At the WC level, Tm [P63/mmc] shows a magnetic moment of 1.06 μB per atom. When it is measured, the saturation moment per atom is 7.14 μB.
At the DFT (PBE) level, the copper zinc germanide Cu₆ZnGe [P6̄m2] (+1.6% biaxial strain in the (0001) plane, other dimensions held) shows a computed band gap of 0.00 eV.
At the DFT (LDA) level, STeZn₂ [P4̄m2] shows an electron effective mass of 0.09 electron masses.
According to DFT (PBE), InAl2PAs2 [Imm2] (+2.4% biaxial strain in the (010) plane) has a lattice constant a of 4.207 Å, a lattice constant b of 12.11 Å, a lattice constant c of 5.944 Å, a density of 3.836 g/cm³, a mean distance to the nearest neighbour of 2.463 Å and a shortest distance from P to its first shell of neighbours of 2.391 Å.
According to PBE+U, F₃Mn₃O₄Sb [R3] has a lattice constant a of 14.85 Å and a lattice constant c of 3.882 Å.
According to DFT (PBE), Cd₃Se₂Te [P3̄m1] has a computed band gap of 0.00 eV.
At the DFT (r2SCAN) level, the magnesium zinc oxide Mg₂ZnO₃ [P3m1] (-2.4% biaxial strain in the (0001) plane) shows a strain normal to the (0001) plane of 2.599 %.
At the DFT (r2SCAN) level, Mg₇SeTe₆ [R3̄m] shows a computed smallest direct gap of 1.608 eV.
According to DFT (PBEsol), the manganese rhodium arsenide MnRhAs [P6̄2m] (remark: doubtful: two programs disagree under PBEsol) has a formation energy of -0.34 eV per atom.
At the MACE-MPA-0 (machine-learned potential) level, L21 AlCo₂V shows a shear modulus (Hill average) of 49.82 GPa, a Young's modulus (Hill average) of 138.0 GPa, an elastic constant C11 of 215.1 GPa, an elastic constant C12 of 191.0 GPa, an elastic constant C44 of 114.7 GPa and a Poisson's ratio (Hill average) of 0.385.
According to rev-vdW-DF2, Ge4S2SeTe [Pm] (+1% biaxial strain in the (001) plane) has an electron effective mass of 0.24 electron masses.
According to MACE-MPA-0 (machine-learned potential), LaScTa2O8 [Cm] (+2% biaxial strain in the (001) plane) has a volume of 14.3 Å³ per atom.